First-principles data

* bare Cu(111) slab, C atom (in C11H10Co2O5; bonded to O and Co, and to Cu of the surface; C-O 1.17 Å, C-Co 1.84 Å, C-surface Cu 2.05 Å; one of 2 alike) of the adsorbed product of the step CCTBA → CO* + C11H10Co2O5* (CCTBA dissociates at its Co-C bond), surface concentration Γ = 1.14 nm⁻²: RPBE ΔSCF on r2SCAN+rVV10 geometries (remark: not checked against measurements; the product may have lower forms) core-level C 1s binding-energy shift (relative to C bonded to O and Co in gaseous CCTBA, a mean over 6 such atoms, after adding the adsorbate-free surface's work function) -2.35 eV
* hydroxylated monoclinic HfO$_{2}$($\bar{1}$11) slab carrying 2.3 terminal OH groups, 2.3 bridging OH groups and 2.3 H$_{2}$O molecules per square nanometer of surface, C atom (in C2H5Zn; bonded to 2 H, C and Zn) of the adsorbed product of the step O-H* + ZnEt2 → O-ZnEt* + C2H6, surface concentration Γ = 0.76 nm⁻²: HSE06 ΔSCF on r2SCAN+rVV10 geometries (remark: not checked against measurements; the product may have lower forms) C 1s chemical shift relative to C bonded to 2 H, C and Zn in gas-phase Zn(C2H5)2 -0.93 eV
* SiO2 on the polar faces of 4H-SiC, C atom (bonded to 1 H at 1.08 Å and 3 Si at 1.89 to 2.13 Å; 3.1 Å from the defect's centre; 0.5 Å into the amorphous SiO2 from the interface at the Si face (0001) of 4H-SiC) at interstitial H (charge -1; 0.6 Å into the amorphous SiO2 from the interface at the Si face (0001) of 4H-SiC) in a stack: HSE06 ΔSCF (remark: atoms' shifts narrowly missed their lab check; one small model of the interface; atoms move off their sites) C 1s core-level shift relative to the same atom in the defect-free structure -1.86 eV
* bare Ru(0001) slab, C atom (bonded to 3 H and Hf, and to 3 Ru of the surface) of intact adsorbed Hf(MeCp)2Me(OMe), surface concentration Γ = 0.63 nm⁻²: r2SCAN ΔSCF on r2SCAN+rVV10 geometries (remark: not checked against measurements; partly dissociated, with a bond stretched by over 18%; at best metastable, as a reacted form is lower) core-level C 1s binding-energy shift (relative to C bonded to 3 H and Hf in gaseous Hf(MeCp)2Me(OMe), after adding the adsorbate-free surface's work function) 1.58 eV, initial-state part of the C 1s shift (relative to C bonded to 3 H and Hf in gaseous Hf(MeCp)2Me(OMe), after adding the adsorbate-free surface's work function) 4.30 eV, final-state (screening) part of the C 1s shift (relative to C bonded to 3 H and Hf in gaseous Hf(MeCp)2Me(OMe), after adding the adsorbate-free surface's work function) -2.72 eV
* silanol-terminated SiO$_{2}$ (α-cristobalite, (101) face) with 4.9 single ≡Si–OH sites per nm², C atom (in C4H11HfO2; bonded to 3 H and C; one of 2 alike) of the adsorbed product of the step O-Hf(OEt)3* → O-HfH(OEt)2* + MeCH=O (earlier: Hf(OEt)4 monomer binds at O-H and loses OEt as EtOH), surface concentration Γ = 0.61 nm⁻²: r2SCAN ΔSCF on r2SCAN+rVV10 geometries (remark: not checked against measurements; the product may have lower forms) core-level C 1s binding-energy shift (relative to C bonded to 3 H and C in gaseous Hf(OEt)4) -0.07 eV, initial-state part of the C 1s shift (relative to C bonded to 3 H and C in gaseous Hf(OEt)4) 0.39 eV, final-state (screening) part of the C 1s shift (relative to C bonded to 3 H and C in gaseous Hf(OEt)4) -0.46 eV
* bare Mo(110) slab, C atom (bonded to N and 3 C; one of 2 alike) of intact adsorbed Mo(NtBu)2(NMe2)2, surface concentration Γ = 0.65 nm⁻²: RPBE ΔSCF on r2SCAN+rVV10 geometries (remark: not checked against measurements; at best metastable, as a reacted form is lower) core-level C 1s binding-energy shift (relative to C bonded to N and 3 C in gaseous Mo(NtBu)2(NMe2)2, after adding the adsorbate-free surface's work function) -0.43 eV
* clean anatase-TiO$_{2}$(101) slab, C atom (bonded to 3 H and C) of intact adsorbed acetic acid, surface concentration Γ = 0.86 nm⁻²: HSE06 ΔSCF on r2SCAN+rVV10 geometries (remark: not checked against measurements) C 1s binding energy shift relative to C bonded to 3 H and C in gas-phase AcOH -0.37 eV
* bare (010) surface of NiSi (space group Pnma, b < a and b < c), C atom (in C6H7; bonded to 3 H and C) of reacted Pt(MeCp)Me3 (split into C2H6Pt (on Ni and Si), C6H7 (on Ni and Si) and CH3 (on Si)), surface concentration Γ = 0.89 nm⁻²: RPBE ΔSCF on r2SCAN+rVV10 geometries (remark: not checked against measurements; the thin slab distorts; the surface is metastable, as it has a lower form; other products may be lower) core-level C 1s binding-energy shift (relative to C bonded to 3 H and C in gaseous Pt(MeCp)Me3, after adding the adsorbate-free surface's work function) -1.25 eV
* (110) surface of GaAs with one OH group bound to each outermost gallium atom and one hydrogen atom to each outermost arsenic atom, C atom (in C2H6Al; bonded to 3 H and Al; one of 2 alike) of the adsorbed product of the step O-H* + AlMe3 → O-AlMe2* + CH4, surface concentration Γ = 0.74 nm⁻²: HSE06 ΔSCF on r2SCAN+rVV10 geometries (remark: not checked against measurements; the surface is metastable, as it has a lower form; the product may have lower forms) C 1s core-level shift (CLS) referenced to C coordinated by 3 H and Al in the free AlMe3 molecule -1.93 eV
* hydroxylated (0001) surface of wurtzite ZnO with 5.6 bridging OH groups per nm², C atom (in C4H10Al; bonded to 2 H, C and Al; C-C 1.54 Å, C-Al 2.07 Å) of reacted AlEt3 (split into C4H10Al (on O) and C2H5 (on Zn)), surface concentration Γ = 0.92 nm⁻²: PBEsol ΔSCF on r2SCAN+rVV10 geometries (remark: not checked against measurements; the slab has an unscreened polarization field; other products may be lower) C 1s binding energy shift relative to C bonded to 2 H, C and Al in gas-phase triethylaluminum -2.22 eV
* bare Ta(110), C atom (in CO; bonded to O, and to 3 Ta of the surface) of reacted CO2 (split into CO (on Ta) and O (on Ta)), coverage 0.81 per nm²: r2SCAN ΔSCF on r2SCAN+rVV10 geometries (remark: not checked against measurements; other products may be lower) shift in C 1s core ionisation energy (binding energy plus adsorbate-free surface work function) relative to carbon attached to 2 O in CO$_{2}$ gas -8.89 eV, C 1s binding-energy shift excluding final-state relaxation, with the pre-adsorption surface work function added (reference: C bonded to 2 O in gas-phase CO$_{2}$) -2.70 eV, final-state (FS) term of the C 1s CLS (ref. C bound to 2 O in CO$_{2}$ gas, adsorbate-free surface WF added) -6.19 eV
* alpha-Al$_{2}$O$_{3}$ [R$\bar{3}$c], C-Hf pair (C$_{\mathrm{O}}$–Hf$_{\mathrm{Al}}$), charge +1, atom: C with 1 O at 1.73 Å, 3 Al at 1.97 to 2.01 Å and 1 Hf at 2.17 Å, part of the defect: HSE06 ΔSCF on r2SCAN geometries (remark: such values missed their lab check) C 1s core-level shift with respect to C_Al in the +1 charge state -8.65 eV
* bare W(110) slab, C atom (in C2H6N; bonded to 3 H and N; one of 2 alike) of reacted Ta(NMe2)5 (split into C8H24N4Ta (on W) and C2H6N (on W)), surface concentration Γ = 0.88 nm⁻²: r2SCAN ΔSCF on r2SCAN+rVV10 geometries (remark: not checked against measurements; other products may be lower) C 1s BE shift (adsorbate-free surface WF added, ref. C bonded to 3 H and N in PDMAT gas) -0.11 eV, initial-state part of the C 1s shift (relative to C bonded to 3 H and N in gaseous Ta(NMe2)5, after adding the adsorbate-free surface's work function) 2.34 eV
* GaN(0001) with its top Ga layer fully capped by OH and H$_{2}$O in a 3:1 ratio, C atom (in C5H16NSi, which has no bond to the surface; bonded to 3 H and Si; C-Si 1.87 Å) of reacted SiMe3(NMe2) (turned into C5H16NSi (with H from the slab, with no bond to the surface)), surface concentration Γ = 0.95 nm⁻²: PBEsol ΔSCF on r2SCAN+rVV10 geometries (remark: not checked against measurements; the slab has an unscreened polarization field; the surface is metastable, as it has a lower form; other products may be lower) XPS chemical shift of C 1s with respect to C bonded to 3 H and one Si in gaseous (dimethylamino)trimethylsilane 0.97 eV
* 4H-SiC, B-Si pair (B$_{\mathrm{C}}$–Si$_{\mathrm{C}}$), 4H polytype, charge -1, on the C site with 4 Si at 1.89 Å, atom: C with 4 Si at 1.85 to 1.89 Å, 3.1 Å from the defect: HSE06 ΔSCF on r2SCAN geometries (remark: such values missed their lab check) C 1s binding energy shift with respect to the corresponding site in the pristine bulk -0.56 eV, C 1s core-level shift with respect to the site-averaged pristine bulk value -0.54 eV
* pristine β-Si$_{3}$N$_{4}$(0001), C atom (in C2H6N; bonded to 3 H and N; 1.7 Å above the adsorbate-free surface's top heavy atom) of reacted Ti(NMe2)4 (split into C6H18N3Ti (on N and Si) and C2H6N (on Si)), surface concentration Γ = 0.67 nm⁻²: PBEsol ΔSCF on r2SCAN+rVV10 geometries (remark: not checked against measurements; the surface is metastable, as it has a lower form; other products may be lower) core-level C 1s binding-energy shift relative to C bonded to 3 H and N in gaseous Ti(NMe2)4, a mean over 8 such atoms -0.42 eV
* pristine monoclinic ZrO$_{2}$($\bar{1}$11), C atom (in C4H9O; bonded to 3 H and C; one of 3 alike) of reacted tBuOH (split into C4H9O (on Zr) and H (on O)), surface concentration Γ = 0.75 nm⁻²: PBEsol ΔSCF on r2SCAN+rVV10 geometries (remark: not checked against measurements; other products may be lower) core-level C 1s binding-energy shift (relative to C bonded to 3 H and C in gaseous tBuOH) -0.84 eV
* Si$_{0.5}$Ge$_{0.5}$(100) surface with OH bound to the Si atom and H to the Ge atom of each dimer, on alternating sides of the row, C atom (in C2H5; bonded to 2 H and C, and to Si of the surface) of reacted ZnEt2 (split into C2H5Zn (on Ge and O) and C2H5 (on Si)), surface concentration Γ = 0.82 nm⁻²: HSE06 ΔSCF on r2SCAN+rVV10 geometries (remark: not checked against measurements; one random arrangement of the alloy; other products may be lower) C 1s chemical shift relative to C bonded to 2 H, C and Zn in gas-phase Zn(C2H5)2 -0.98 eV
* gaseous ethylenediamine, C atom (bonded to 2 H, N and C; one of 2 alike), one molecule in free space: all-electron r2SCAN ΔSCF on r2SCAN+rVV10 geometries ΔBE(C 1s) vs. gas-phase CH$_{4}$ (reference C bonded to 4 H) 0.44 eV
* Si(100)-(2×1), with one NH2 and one H on each dimer, and every NH2 on the same side of the row, C atom (bonded to 3 H and C; one of 2 alike) of intact adsorbed AlMe2(OiPr), coverage 0.85 per nm²: r2SCAN ΔSCF on r2SCAN+rVV10 geometries (remark: not checked against measurements) C 1s binding energy minus that of C bonded to 3 H and one C in gaseous AlMe2(OiPr) -1.51 eV, initial-state part of the C 1s shift (relative to C bonded to 3 H and C in gaseous AlMe2(OiPr)) -0.39 eV, final-state part of the C 1s core-level shift relative to C bonded to 3 H and C in gas-phase AlMe2(OiPr) -1.12 eV
* clean AlN(10$\bar{1}$0), C atom (in CH3; bonded to 3 H, and to Al of the surface) of reacted SiMe3(NHSiMe3) (split into C5H16NSi2 (on Al and N) and CH3 (on Al)), surface concentration Γ = 0.59 nm⁻²: PBEsol ΔSCF on r2SCAN+rVV10 geometries (remark: not checked against measurements; other products may be lower) core-level C 1s binding-energy shift (relative to C bonded to 3 H and Si in gaseous SiMe3(NHSiMe3)) -1.65 eV
* a-InGaZnO$_{4}$ with OH coverage of 6.9 nm⁻², C atom (in C4H13N2OSn; bonded to 3 H and N; C-N 1.46 Å; one of 2 alike) of the adsorbed product of the step O-Sn(NMe2)3* + H2O → O-Sn(NMe2)2(OH)* + HNMe2 (earlier: Sn(NMe2)4 binds at O-H and loses NMe2 as HNMe2), surface concentration Γ = 0.86 nm⁻²: HSE06 ΔSCF on r2SCAN+rVV10 geometries (remark: not checked against measurements; one small patch, and a learned potential made the glass; the surface is metastable, as it has a lower form; the product may have lower forms) XPS chemical shift of C 1s relative to carbon bonded to 3 H and N in gaseous tetrakis(dimethylamino)tin -1.33 eV
* bare (100)-oriented germanium surface with asymmetric dimers in a primitive (2×2) pattern, C atom (in C5H5Mg; bonded to H, 2 C and Mg; one of 5 alike) of the adsorbed product of the step MgCp2 → Mg(C5H5)* + C5H5*, surface concentration Γ = 0.78 nm⁻²: PBEsol ΔSCF on r2SCAN+rVV10 geometries (remark: not checked against measurements; the product may have lower forms) C 1s binding energy minus that of C bonded to H, 2 C and Mg in gaseous MgCp2 -1.06 eV
* bare cubic TaN(100), distorted, C atom (bonded to N and 3 C; one of 2 alike) of intact adsorbed SiH2(NHtBu)2, coverage 0.65 per nm²: RPBE ΔSCF on r2SCAN+rVV10 geometries (remark: not checked against measurements; the thin slab distorts; the surface is metastable, as it has a lower form; the slab is probably too thin, so it may be 0.4 eV off; the hole is probably overscreened in this small cell) core-level C 1s binding-energy shift (relative to C bonded to N and 3 C in gaseous SiH2(NHtBu)2, after adding the adsorbate-free surface's work function) -0.60 eV